Within MACE-MPA-0+D3(BJ) (machine-learned potential), SnZnO3 (Pnc2, No. 30) is found to have a Voigt–Reuss–Hill shear modulus of 61.35 GPa, a Hill-averaged Young's modulus of 164.3 GPa, an isotropic Poisson ratio (VRH) of 0.339, an isotropic aggregate VP of 6.070 km s⁻¹, an aggregate shear-wave velocity VS of 2.997 km s⁻¹ and an elastic-constant Debye temperature TD of 446.6 K.
The (010) surface of Ni7Zn3 (C2/m) (5.4 Å film) was studied in DFT-PBEsol, where its mean NN distance equals 2.419 angstrom, its distance between the top and bottom atomic planes of the slab equals 3.744 angstrom and its shortest interatomic distance equals 2.392 angstrom.
Within DFT-r2SCAN, HgAgRbTe2 (C2/m, No. 12) is found to have a calculated energy gap of 0.48 eV.
Lanthanum substituting for tantalum (LaTa) in M-type TaGdO4 (C2/c, No. 15) (1 of 4 replaced) was studied in DFT-r2SCAN, where its total spin magnetic moment of the cell equals 26 Bohr magnetons and its maximum local spin moment equals 6.923 Bohr magnetons.
Within DFT-HSE06, a neutral zinc-on-rhodium antisite (ZnRh) in Zn4RhSc (F-43m, No. 216) (24 atoms per supercell, pure elements as reference) (remark: doubtful: it includes the strain energy of another functional's geometry) is found to have an energy of formation of 3.41 eV.
Within HISS, BiTaTi2 (P4/mmm, No. 123) is found to have a calculated energy gap of 0.00 eV.
Zn2Ag4Ca (I4/mmm, No. 139) was studied in DFT-r2SCAN, where its N(E) within ~0.2 eV of EF equals 0.327 states/eV per atom.
hexagonal GaYO3 (P63cm, No. 185) was studied in HSE12, where its calculated widest gap in the density of states around EF equals 5.290 eV and its calculated energy of the lowest unoccupied state relative to the highest occupied state equals 5.290 eV.
A (001)-oriented surface of SnY2Te4 (C2/m, No. 12) (20.3 Å thick) was studied in rev-vdW-DF2, where its ionization potential equals 4.97 eV.
Within DFT-r2SCAN, the (010) surface of Lu2Zr2O7 (C2/m) (9.2 Å film) is found to have a calculated energy gap of 3.97 eV.
A (11-20)-oriented surface of Zn2BeSe2Te (P3m1, No. 156) (8.0 Å thick) was studied in HSE12s, where its calculated energy gap equals 3.08 eV.
Within DFT-r2SCAN, the (101) surface of La9Ga4 (I4/m) (9.3 Å film) is found to have a specific surface energy of 0.83 J/m2.
Within HISS, a (10-11)-oriented surface of Ba2SeH2 (P-3m1, No. 164) (10.4 Å thick) is found to have a calculated direct band gap of 3.081 eV.
A (100) film of ScIn4N5 (about 7 Å thick ({310} on the underlying cubic axes)) was studied in DFT-r2SCAN, where its ionization potential equals 4.42 eV.
The neutral cobalt vacancy (VCo) (next to 7 Al, 6 Co and 1 Nb) in Al5Co6Nb (Cmmm, No. 65) (36 atoms per supercell, pure elements as reference) was studied in SOGGA (remark: doubtful: it includes the strain energy of another functional's geometry), where its energy of formation equals 1.25 eV.
Within DFT-PBEsol, Al3Ir2La (Cmcm, No. 63) is found to have a calculated energy gap of 0.00 eV.
Bi2Hg (P-3m1, No. 164) was studied in v2-sregTM (remark: doubtful), where its ⟨vF⟩ equals 6.638 10⁵ m/s.
Within DFT (LDA), the (110) surface of HfZr4Zn (P4/mmm) (8.9 Å film) (remark: doubtful: it includes the strain energy of another functional's geometry) is found to have a specific surface energy of 1.74 J/m2.
The neutral lithium vacancy (VLi) in YLi2RbCl6 (R-3, No. 148) (40 atoms/cell) was studied in DFT-HSE06, where its calculated widest gap in the density of states around EF equals 6.505 eV, its calculated energy of the lowest unoccupied state relative to the highest occupied state equals 0.000 eV, its total spin magnetic moment of the cell equals 1 Bohr magnetons and its maximum local spin moment equals 0.120 Bohr magnetons.
The neutral tantalum vacancy (VTa) (site 3 of 3) in TiNb2Ta3C6 (P1, No. 1) (24 atoms/cell) was studied in BEEF-vdW, where its N(E) within ~0.4 eV of EF equals 0.284 states/eV per atom.
Chlorine substituting for boron (ClB) in Rh3YB2 (P6/mmm, No. 191) (1 of 12 replaced) was studied in DFT-r2SCAN, where its substitutional energy equals 1.71 eV.
A neutral magnesium-on-calcium antisite (MgCa) in ZnMgCaBa (F-43m, No. 216) (32 atoms per supercell, pure elements as reference) was studied in DFT-PBEsol, where its energy of formation equals 0.36 eV.
Within DFT-HSE06, K substituting for Ba in BaMgLa2O5 (Immm) (1 in 5) is found to have a calculated widest gap in the density of states around EF of 4.376 eV.
The neutral arsenic vacancy (VAs) (site 4 of 7) in Al4In3As7 (Cm, No. 8) (42 atoms/cell) was studied in DFT-HSE06 (remark: doubtful: a missing or small moment may come from starting with too little spin, or none), where its calculated widest gap in the density of states around EF equals 0.269 eV and its calculated energy of the lowest unoccupied state relative to the highest occupied state equals 0.000 eV.
A (110)-oriented surface of AlCuNi (I4mm, No. 107) (6.2 Å thick) was studied in DFT-r2SCAN, where its electron work function equals 4.83 eV.
In the lab, undoped NbYO4 (C2/c) shows an optical gap of 4.4 eV (luminescence excitation spectrum). Within DSH, arsenic substituting for niobium (AsNb) in fergusonite NbYO4 (C2/c, No. 15) (1 of 4 replaced) is found to have a calculated widest gap in the density of states around EF of 6.839 eV and a calculated energy of the lowest unoccupied state relative to the highest occupied state of 6.839 eV.
SnAg2SrS3Se (P1, No. 1) was studied in DFT-r2SCAN, where its lattice parameter a equals 6.346 angstrom, its b-axis lattice constant equals 6.380 angstrom and its c equals 6.398 angstrom.
Cu6La2Sr (P6/mmm, No. 191) was studied in HSEsol, where its N(E) within ~0.2 eV of EF equals 0.531 states/eV per atom.
rhombohedral Ni3C was studied in HISS, where its N(E) within ~0.4 eV of EF equals 0.324 states/eV per atom.
Al substituting for Sn in Mg3CdSn2O8 (C2/m) (1 in 4) was studied in PET-OMat-S (machine-learned potential), where its substitutional energy equals -1.72 eV.
Ra2Si (Fm-3m, No. 225) was studied in DFT-HSE06 (remark: doubtful: the gap is so narrow that the bands may be crossed or inverted), where its calculated energy gap equals 0.11 eV.
AuYSi (P31m, No. 157) was studied in TM, where its N(E) within ~0.4 eV of EF equals 0.216 states/eV per atom.